{"formula": "Al2 Nb3", "sg": "P4/mbm", "xc": "PET-MAD-S 1.6 (machine-learned potential)", "shear modulus (Hill average) [GPa]": 91.97, "Young's modulus (Hill average) [GPa]": 228.0, "elastic constant C11 [GPa]": 250.5, "elastic constant C12 [GPa]": 90.06, "elastic constant C13 [GPa]": 104.0, "elastic constant C33 [GPa]": 217.7}
{"formula": "Ag1 Al1 Ga1 Pd6", "sg": "Fmm2", "xc": "MACE-MPA-0 (machine-learned potential)", "shear modulus (Hill average) [GPa]": 42.23, "Young's modulus (Hill average) [GPa]": 115.0, "highest zone-centre vibration of the computed cell [cm⁻¹]": 232.9, "energy of mixing from Pd6AgAl2 and Pd6AgGa2 in the Fmmm structure [meV/atom]": 1.027, "Poisson's ratio (Hill average)": 0.362, "longitudinal speed of sound in a polycrystal [km/s]": 4.390}
{"formula": "Al3 Sc2 Si2", "sg": "C2/m", "xc": "SevenNet-0 (machine-learned potential)", "shear modulus (Hill average) [GPa]": 28.43, "Young's modulus (Hill average) [GPa]": 76.92, "highest zone-centre vibration of the computed cell [cm⁻¹]": 390.6, "Poisson's ratio (Hill average)": 0.353, "longitudinal speed of sound in a polycrystal [km/s]": 6.345, "transverse speed of sound in a polycrystal [km/s]": 3.026}
{"formula": "Hf4 Ir1 Mn3", "sg": "Pmmm", "xc": "SevenNet-0 (machine-learned potential)", "shear modulus (Hill average) [GPa]": 32.60, "Young's modulus (Hill average) [GPa]": 92.01, "Poisson's ratio (Hill average)": 0.411, "longitudinal speed of sound in a polycrystal [km/s]": 3.946, "transverse speed of sound in a polycrystal [km/s]": 1.532, "elastic Debye temperature [K]": 205.2}
{"formula": "Ga1 La3 Y1 Zn3", "sg": "R3m", "xc": "PET-OMat-S (machine-learned potential)", "shear modulus (Hill average) [GPa]": 23.19, "Young's modulus (Hill average) [GPa]": 59.85, "highest zone-centre vibration of the computed cell [cm⁻¹]": 128.8, "energy of mixing from La4Zn3Ga and Y4Zn3Ga in the R-3m structure [meV/atom]": 10.04, "Poisson's ratio (Hill average)": 0.290, "longitudinal speed of sound in a polycrystal [km/s]": 3.553}
{"formula": "Co1 Fe1 Ni6 Pt4", "sg": "Immm", "xc": "EAM (force field)", "shear modulus (Hill average) [GPa]": 57.00, "Young's modulus (Hill average) [GPa]": 156.2, "highest zone-centre vibration of the computed cell [cm⁻¹]": 275.1, "energy of mixing from FePt5Ni6 and FeCo5Ni6 in the Immm structure [meV/atom]": -19.84, "Poisson's ratio (Hill average)": 0.370, "longitudinal speed of sound in a polycrystal [km/s]": 4.364}
{"formula": "In2 Ir1 Mg4 Ni1", "sg": "P-6m2", "xc": "SevenNet-0 (machine-learned potential)", "shear modulus (Hill average) [GPa]": 26.02, "Young's modulus (Hill average) [GPa]": 70.95, "elastic constant C11 [GPa]": 118.1, "elastic constant C12 [GPa]": 83.96, "elastic constant C13 [GPa]": 55.68, "elastic constant C33 [GPa]": 152.4}
{"formula": "Cs1 N4 Nb1 Rb1 V1", "sg": "F-43m", "xc": "r2SCAN", "shear modulus (Hill average) [GPa]": 37.90, "Young's modulus (Hill average) [GPa]": 101.9, "elastic constant C11 [GPa]": 140.5, "elastic constant C12 [GPa]": 92.87, "elastic constant C44 [GPa]": 51.77, "Poisson's ratio (Hill average)": 0.344}
{"formula": "I6 Mg1 Pb2", "sg": "C2/m", "xc": "MACE-MPA-0+D3(BJ) (machine-learned potential)", "shear modulus (Hill average) [GPa]": 6.00, "Young's modulus (Hill average) [GPa]": 15.82, "Poisson's ratio (Hill average)": 0.318}
{"formula": "F2 O6 P2 Sn1", "sg": "P-3", "xc": "LDA", "shear modulus (Hill average) [GPa]": 28.80, "Young's modulus (Hill average) [GPa]": 71.00, "elastic constant C11 [GPa]": 103.3, "elastic constant C12 [GPa]": 11.40, "elastic constant C13 [GPa]": 28.29}
{"formula": "Fe1 Ga1 Rh1 Zr1", "sg": "F-43m", "xc": "MACE-MPA-0 (machine-learned potential)", "shear modulus (Hill average) [GPa]": 64.69, "Young's modulus (Hill average) [GPa]": 171.2, "elastic constant C11 [GPa]": 219.6, "elastic constant C12 [GPa]": 132.9, "elastic constant C44 [GPa]": 84.65, "Poisson's ratio (Hill average)": 0.324}
{"formula": "Al3 Ga2 In1 Se3 Te3", "sg": "Cm", "xc": "PET-OMAD-S+D3(BJ) (machine-learned potential)", "shear modulus (Hill average) [GPa]": 18.81, "Young's modulus (Hill average) [GPa]": 46.99, "highest zone-centre vibration of the computed cell [cm⁻¹]": 390.2, "energy of mixing from InGa5Te3Se3 and InAl5Te3Se3 in the Cm structure [meV/atom]": -1.408, "Poisson's ratio (Hill average)": 0.249}
{"formula": "Al4 Ga4 S1 Se1 Te10", "sg": "P1", "xc": "PET-OMAD-S (machine-learned potential)", "shear modulus (Hill average) [GPa]": 17.80, "Young's modulus (Hill average) [GPa]": 43.66, "highest zone-centre vibration of the computed cell [cm⁻¹]": 378.7, "energy of mixing from Al2Ga2STe5 and Al2Ga2SeTe5 in the Cm structure [meV/atom]": -0.325, "Poisson's ratio (Hill average)": 0.226, "longitudinal speed of sound in a polycrystal [km/s]": 3.170}
{"formula": "N5 Ti6", "sg": "C2/m", "xc": "PET-MAD-S 1.6 (machine-learned potential)", "shear modulus (Hill average) [GPa]": 146.4, "Young's modulus (Hill average) [GPa]": 359.8, "Poisson's ratio (Hill average)": 0.229, "longitudinal speed of sound in a polycrystal [km/s]": 8.912, "transverse speed of sound in a polycrystal [km/s]": 5.284, "elastic Debye temperature [K]": 801.1}
{"formula": "Al1 N1", "sg": "F-43m", "xc": "r2SCAN", "shear modulus (Hill average) [GPa]": 132.2, "Young's modulus (Hill average) [GPa]": 327.9, "elastic constant C11 [GPa]": 307.9, "elastic constant C12 [GPa]": 161.7, "elastic constant C44 [GPa]": 196.5, "Poisson's ratio (Hill average)": 0.240, "experiment": "Al1 N1 (P63mc): shear modulus 131 GPa (ceramic, average over several tests, plate impact tests), Young's modulus 340 GPa (98% Al1 N1 ceramic); Al1 N1 (wurtzite, P63mc): Poisson's ratio 0.23 (ceramic)"}
{"formula": "Co4 Cu1 Fe1 Pd3 Pt3", "sg": "Pm", "xc": "EAM (force field)", "shear modulus (Hill average) [GPa]": 60.98, "Young's modulus (Hill average) [GPa]": 166.7, "highest zone-centre vibration of the computed cell [cm⁻¹]": 261.2, "energy of mixing from FeCo4Pt6Cu and FeCo4Pd6Cu in the Pmm2 structure [meV/atom]": 16.46, "Poisson's ratio (Hill average)": 0.367, "longitudinal speed of sound in a polycrystal [km/s]": 4.643}
{"formula": "Al1 Co3 Ga2", "sg": "P4/mmm", "xc": "PET-OMat-S (machine-learned potential)", "shear modulus (Hill average) [GPa]": 71.77, "Young's modulus (Hill average) [GPa]": 189.1, "elastic constant C11 [GPa]": 217.5, "elastic constant C12 [GPa]": 150.8, "elastic constant C13 [GPa]": 147.4, "elastic constant C33 [GPa]": 223.7}
{"formula": "F6 Mg1 Mn2", "sg": "R-3", "xc": "MACE-MPA-0 (machine-learned potential)", "shear modulus (Hill average) [GPa]": 20.09, "Young's modulus (Hill average) [GPa]": 52.16, "elastic constant C11 [GPa]": 75.45, "elastic constant C12 [GPa]": 42.57, "elastic constant C13 [GPa]": 15.11, "elastic constant C33 [GPa]": 91.61}
{"formula": "Pd1 Ta5", "sg": "Cmmm", "xc": "MACE-MPA-0 (machine-learned potential)", "shear modulus (Hill average) [GPa]": 53.58, "Young's modulus (Hill average) [GPa]": 148.1, "highest zone-centre vibration of the computed cell [cm⁻¹]": 158.4, "Poisson's ratio (Hill average)": 0.382, "longitudinal speed of sound in a polycrystal [km/s]": 4.217, "transverse speed of sound in a polycrystal [km/s]": 1.843}
{"formula": "La2 Nb1 O8 Ta1", "sg": "Cm", "xc": "MACE-MPA-0+D3(BJ) (machine-learned potential)", "shear modulus (Hill average) [GPa]": 55.05, "Young's modulus (Hill average) [GPa]": 145.2, "highest zone-centre vibration of the computed cell [cm⁻¹]": 795.4, "energy of mixing from LaTaO4 and LaNbO4 in the Cmc21 structure [meV/atom]": 0.741, "Poisson's ratio (Hill average)": 0.319, "longitudinal speed of sound in a polycrystal [km/s]": 5.510}
{"formula": "Nb7 Ni1 Zr1", "sg": "Imm2", "xc": "PET-OMat-S (machine-learned potential)", "shear modulus (Hill average) [GPa]": 27.73, "Young's modulus (Hill average) [GPa]": 78.67, "highest zone-centre vibration of the computed cell [cm⁻¹]": 224.0, "energy of mixing from Zr8Ni and Nb8Ni in the I4/mmm structure [meV/atom]": 33.72, "Poisson's ratio (Hill average)": 0.418, "longitudinal speed of sound in a polycrystal [km/s]": 4.900}
{"formula": "Al1 Ir1 Pd1 Zr1", "sg": "F-43m", "xc": "PET-OMat-S (machine-learned potential)", "shear modulus (Hill average) [GPa]": 11.26, "Young's modulus (Hill average) [GPa]": 33.06, "elastic constant C11 [GPa]": 175.8, "elastic constant C12 [GPa]": 169.8, "elastic constant C44 [GPa]": 24.88, "Poisson's ratio (Hill average)": 0.468}
{"formula": "Nb4Te5S", "sg": "Cm", "xc": "MACE-MPA-0 (machine-learned potential)", "shear modulus (Hill average) [GPa]": 25.52, "Young's modulus (Hill average) [GPa]": 64.08, "highest zone-centre vibration of the computed cell [cm⁻¹]": 315.5, "Poisson's ratio (Hill average)": 0.256, "longitudinal speed of sound in a polycrystal [km/s]": 3.368, "transverse speed of sound in a polycrystal [km/s]": 1.930}
{"formula": "HfTiS2Se2", "sg": "P2/m", "xc": "r2SCAN+D3(BJ)", "shear modulus (Hill average) [GPa]": 26.42, "Young's modulus (Hill average) [GPa]": 64.16, "Poisson's ratio (Hill average)": 0.214}